Calculated properties

PBE0-D3(BJ)//ωB97X-D3(BJ) gives gaseous SBr2 (name: sulfur dibromide) (remark: not checked against measurements) a vertical ionization energy of 9.09 eV, a vertical electron affinity of 0.98 eV, an adiabatic electron affinity of 2.29 eV and an anion vertical detachment energy of 3.55 eV. ωB97M-V//ωB97X-D3(BJ) predicts that the gas-phase dissociative ionization e⁻ + Hf(NH2)(NMe2) → Hf(NH2) + NMe2⁺ + 2 e⁻ (remark: not checked against measurements; a ground state's spin is unsure; the ion is taken intact, though it has a lower isomer) has a thermochemical threshold energy at 0 K of 12.70 eV.